PW6B95-D3(BJ)//ωB97X-D3(BJ) run on the product complex of the gas-phase protolysis InCp + PH3 → In(PH2) + CpH, singlet (remark: not checked against measurements) finished: 298 K enthalpy referenced to the isolated reactants = 70.0 kJ mol⁻¹
ωB97M-V//ωB97X-D3(BJ) run on reactant complex of the gas-phase abstraction Ir(MeCp)(chd) + F → Ir(cyclo[C(CH2)CHCHCHCH])(chd) + HF, doublet; chd: 1,3-cyclohexadiene (remark: not checked against measurements) finished: 298 K enthalpy referenced to the isolated reactants = -187.4 kJ mol⁻¹
ωB97M-V//ωB97X-D3(BJ) run on reactant complex of the gas-phase oxidative addition Ir(EtCp) + Cl2 → Ir(EtCp)Cl2, spin multiplicity 3 (remark: not checked against measurements; strong spin-orbit coupling is left out) finished: 298 K enthalpy referenced to the isolated reactants = -12.4 kJ mol⁻¹
PW6B95-D3(BJ)//ωB97X-D3(BJ) run on reactant complex of the gas-phase protolysis Ir(Me-amd)(CO)2 + CH3OH → Ir(CH3O)(CO)2 + HMe-amd, singlet; HMe-amd: N,N'-dimethylacetamidine, Me-amd: N,N'-dimethylacetamidinate (remark: not checked against measurements) finished: 298 K enthalpy referenced to the isolated reactants = -23.9 kJ mol⁻¹
r2SCAN-D4//ωB97X-D3(BJ) run on intermediate species formed as W(NH2)2Cl4 and NH3 undergo gas-phase protonolysis to W(NH2)3Cl3 and HCl, singlet spin state, no reacting bonds other than H–N (old) and W–N (new) (remark: not checked against measurements) finished: 298 K enthalpy referenced to the isolated reactants = -30.1 kJ mol⁻¹
PBE0-D3(BJ)//ωB97X-D3(BJ) run on the reactant complex of the gas-phase oxidative addition Rh(Me-amd)(CO)2 + N2H4 → Rh(Me-amd)(NH2)2(CO)2, singlet; Me-amd: N,N'-dimethylacetamidinate (remark: not checked against measurements) finished: 298 K enthalpy referenced to the isolated reactants = -24.5 kJ mol⁻¹
PBE0-D3(BJ)//ωB97X-D3(BJ) run on the product complex of the gas-phase ligand exchange MoO2F2 + SiH(CH3)3 → MoH(O)2F + SiF(CH3)3, singlet (remark: not checked against measurements) finished: 298 K enthalpy referenced to the isolated reactants = -59.1 kJ mol⁻¹
PBE0-D3(BJ)//ωB97X-D3(BJ) run on reactant complex of the gas-phase protolysis Pt(MeCp)(CH3)2F + HF → Pt(MeCp)(CH3)F2 + CH4, spin singlet (remark: not checked against measurements) finished: 298 K enthalpy referenced to the isolated reactants = -68.7 kJ mol⁻¹
ωB97M-V//ωB97X-D3(BJ) run on post-reaction complex of the gas-phase protolysis Rh(CH3O)F5 + CH3OH → Rh(CH3O)2F4 + HF, doublet spin state (remark: not checked against measurements; spin-contaminated; a ground state's spin is unsure) finished: 298 K enthalpy referenced to the isolated reactants = -158.5 kJ mol⁻¹
PBE0-D3(BJ)//ωB97X-D3(BJ) run on reactant complex of the gas-phase ligand exchange NbCp(CO)4 + AlCl3 → NbCl(CO)4 + AlCpCl2, spin singlet (remark: not checked against measurements) finished: 298 K enthalpy referenced to the isolated reactants = -72.9 kJ mol⁻¹
PW6B95-D3(BJ)//ωB97X-D3(BJ) run on the product complex of the gas-phase ligand exchange Ti(CH3CH(CH3)O)4 + SiH2Cl2 → Ti(CH3CH(CH3)O)3Cl + SiH2ClOCH(CH3)2, singlet (remark: not checked against measurements) finished: 298 K enthalpy referenced to the isolated reactants = -91.1 kJ mol⁻¹
r2SCAN-D4//ωB97X-D3(BJ) run on pre-reactive complex for gas-phase ligand exchange between PtH(CH3)(CO)2 and BH3 to form PtH2(CO)2 and BH2CH3, spin singlet (remark: not checked against measurements) finished: 298 K enthalpy referenced to the isolated reactants = -89.0 kJ mol⁻¹
ωB97M-V//ωB97X-D3(BJ) run on reactant complex of the gas-phase addition Nb((CH3)3CN)(N(CH3)2)3 + CH3OH → Nb((CH3)3CNH)(N(CH3)2)3(CH3O), spin singlet (remark: not checked against measurements) finished: 298 K enthalpy referenced to the isolated reactants = -27.9 kJ mol⁻¹
r2SCAN-D4//ωB97X-D3(BJ) run on product complex of the gas-phase silylation Ta((CH3)3CN)(N(CH3)2)3 + SiHCl3 → Ta((CH3)3CN)(N(CH3)2)2(SiCl3) + HN(CH3)2, spin singlet (remark: not checked against measurements) finished: 298 K enthalpy referenced to the isolated reactants = -35.8 kJ mol⁻¹
PBE0-D3(BJ)//ωB97X-D3(BJ) run on pre-reactive complex for gas-phase ligand exchange between ZrHF3 and AlH3 to form ZrH2F2 and AlH2F, spin singlet (remark: not checked against measurements) finished: 298 K enthalpy referenced to the isolated reactants = -146.3 kJ mol⁻¹
r2SCAN-D4//ωB97X-D3(BJ) run on the reactant complex of the gas-phase protolysis TaBr5 + (CH3)2NNH2 → Ta(CH3N(CH3)NH)Br4 + HBr, singlet (remark: not checked against measurements) finished: 298 K enthalpy referenced to the isolated reactants = -104.2 kJ mol⁻¹
r2SCAN-D4//ωB97X-D3(BJ) (ωB97X-V for some structures) run on reactant complex of the gas-phase oxygen transfer Ru(cymene) + N2O → RuO(cymene) + N2, triplet; cymene: p-cymene (remark: not checked against measurements) finished: 298 K enthalpy referenced to the isolated reactants = -105.3 kJ mol⁻¹
r2SCAN-D4//ωB97X-D3(BJ) run on product complex of the gas-phase protolysis WH2Cp2 + PH3 → WH2(PH2)Cp + CpH, spin singlet (remark: not checked against measurements) finished: 298 K enthalpy referenced to the isolated reactants = 33.2 kJ mol⁻¹
PW6B95-D3(BJ)//ωB97X-D3(BJ) run on gas-phase reactant complex of RuOF4 + (CH3)3CNH2 -> RuO((CH3)3CNH)F3 + HF (protolysis), spin singlet (remark: not checked against measurements) finished: 298 K enthalpy referenced to the isolated reactants = -115.0 kJ mol⁻¹
PW6B95-D3(BJ)//ωB97X-D3(BJ) run on intermediate in the insertion reaction NbF5 + GeH2 → Nb(GeH2F)F4 in the gas phase, on the singlet surface, new bonds made with the old ones still present (remark: not checked against measurements) finished: 298 K enthalpy referenced to the isolated reactants = -90.7 kJ mol⁻¹
ωB97M-V//ωB97X-D3(BJ) (ωB97X-V for some structures) run on pre-reactive complex for gas-phase ligand exchange between WHCl4 and BH3 to form WH2Cl3 and BH2Cl, doublet spin state (remark: not checked against measurements; strong spin-orbit coupling is left out) finished: 298 K enthalpy referenced to the isolated reactants = -101.5 kJ mol⁻¹
PW6B95-D3(BJ)//ωB97X-D3(BJ) run on the reactant complex of the gas-phase oxidative addition IrCl3 + HI → IrHCl3I, triplet (remark: not checked against measurements; strong spin-orbit coupling is left out) finished: 298 K enthalpy referenced to the isolated reactants = -74.6 kJ mol⁻¹
r2SCAN-D4//ωB97X-D3(BJ) run on post-abstraction complex for MoF6 + GeH3 → MoF5 + GeH3F (gas phase), doublet spin state (remark: not checked against measurements) finished: 298 K enthalpy referenced to the isolated reactants = -177.2 kJ mol⁻¹
r2SCAN-D4//ωB97X-D3(BJ) run on the product complex of the gas-phase reaction Hf(N(CH3)2)3Cp + SiH(NH2)3 → HfH(N(CH3)2)3 + Si(NH2)3(cyclo[CHCHCHCHCH]), singlet; second reactant: a molecular model of a hydride on nitride; surface modeled: silicon nitride (remark: not checked against measurements) finished: 298 K enthalpy referenced to the isolated reactants = 70.2 kJ mol⁻¹
PW6B95-D3(BJ)//ωB97X-D3(BJ) run on the reactant complex of the gas-phase protolysis Ta(NH2)Cl4 + NH3 → Ta(NH2)2Cl3 + HCl, singlet (remark: not checked against measurements) finished: 298 K enthalpy referenced to the isolated reactants = -91.1 kJ mol⁻¹
ωB97M-V//ωB97X-D3(BJ) run on reactant complex of the gas-phase abstraction Co(acac)2 + OH → Co(CH3C(O)CHC(CH2)O)(acac) + H2O, quintet; acac: acetylacetonate (remark: not checked against measurements) finished: 298 K enthalpy referenced to the isolated reactants = -60.7 kJ mol⁻¹
ωB97M-V//ωB97X-D3(BJ) run on the reactant complex of the gas-phase ligand exchange Mo(CH2CHCH2)4 + AlH3 → MoH(CH2CHCH2)3 + AlH2(CH2CHCH2), singlet (remark: not checked against measurements) finished: 298 K enthalpy referenced to the isolated reactants = -37.5 kJ mol⁻¹
PW6B95-D3(BJ)//ωB97X-D3(BJ) run on the reactant complex of the gas-phase protolysis IrCl(CO)3 + HN(CH3)2 → Ir(N(CH3)2)(CO)3 + HCl, singlet (remark: not checked against measurements) finished: 298 K enthalpy referenced to the isolated reactants = -26.7 kJ mol⁻¹
ωB97M-V//ωB97X-D3(BJ) run on reactant adduct in the vapor-phase protolysis step Ta(CH3O)5 + HCl → Ta(CH3O)4Cl + CH3OH, spin singlet (remark: not checked against measurements) finished: 298 K enthalpy referenced to the isolated reactants = -27.7 kJ mol⁻¹
PW6B95-D3(BJ)//ωB97X-D3(BJ) run on product complex of the gas-phase protolysis Hf(N(CH3)2)4 + CH3OH → Hf(N(CH3)2)3(CH3O) + HN(CH3)2, spin singlet (remark: not checked against measurements) finished: 298 K enthalpy referenced to the isolated reactants = -134.4 kJ mol⁻¹
PBE0-D3(BJ)//ωB97X-D3(BJ) run on the reactant complex of the gas-phase protolysis Ga(C2H5)2(NH2) + NH3 → Ga(C2H5)(NH2)2 + C2H6, singlet (remark: not checked against measurements) finished: 298 K enthalpy referenced to the isolated reactants = -58.8 kJ mol⁻¹
PBE0-D3(BJ)//ωB97X-D3(BJ) run on pre-reactive complex for gas-phase ligand exchange between TaH3Cl2 and SiH4 to form TaH4Cl and SiH3Cl, spin singlet (remark: not checked against measurements) finished: 298 K enthalpy referenced to the isolated reactants = -14.8 kJ mol⁻¹